With r²SCAN+rVV10, we obtain for monoclinic BiSnF$_{5}$ (Pc, No. 7) (non-spin-polarized) a formation energy of -2.54 eV/atom.
Calculations on orthorhombic MgGe$_{2}$Se$_{5}$ (C222$_{1}$, No. 20) with r²SCAN+rVV10 yield a formation energy of -0.55 eV/atom.
With r2SCAN, we obtain for rhombohedral Zn$_{3}$BN$_{3}$ (R$\bar{3}$, No. 148) a formation energy of -0.36 eV/atom.
With r2SCAN, we obtain for In (R-3m) (no spin) a formation energy of -0.01 eV/atom.
With r²SCAN+rVV10, we obtain for orthorhombic Cu(OH)Br (Pbca, No. 61) a formation energy of -0.76 eV/atom.
With r2SCAN, we obtain for orthorhombic Sr$_{3}$AgNb$_{3}$O$_{11}$ (Cmc2$_{1}$, No. 36) a formation energy of -2.92 eV/atom.
With r2SCAN, we obtain for monoclinic Sr$_{5}$Ni$_{6}$C$_{4}$ (C2/m, No. 12) a formation energy of -0.09 eV/atom.
With PBEsol, we obtain for trigonal Ca$_{3}$NiSi$_{6}$ (P$\bar{3}$m1, No. 164) a formation energy of -0.51 eV/atom.
With r2SCAN, we obtain for In3N (P3m1) a formation energy of -0.04 eV/atom.
Calculations on rock-salt LaSe (Fm$\bar{3}$m, No. 225) with r2SCAN yield a formation energy of -2.24 eV/atom. Experiment gives LaSe (Fm-3m) a formation enthalpy of -398.5 kJ/mol (298 K).
With r²SCAN+rVV10, we obtain for monoclinic Bi$_{2}$MnHfS$_{6}$ (C2/m, No. 12) a formation energy of -0.98 eV/atom.
With r²SCAN+rVV10, we obtain for LiZn2FeTe4 (I-42m) a formation energy of -0.45 eV/atom.
Calculations on triclinic BaCoGaN$_{2}$ (P$\bar{1}$, No. 2) with r2SCAN yield a formation energy of -0.32 eV/atom.
Calculations on hexagonal ZnAlN (P6$_{3}$/mmc, No. 194) with r2SCAN yield a formation energy of -0.76 eV/atom.
With HSE06, we obtain for monoclinic NaYbScS$_{3}$ (C2/m, No. 12) a formation energy of -2.02 eV/atom.
Calculations on tetragonal Cr$_{2}$TeO$_{6}$ (P4$_{2}$/mnm, No. 136) with r²SCAN+U yield a formation energy of -1.91 eV/atom.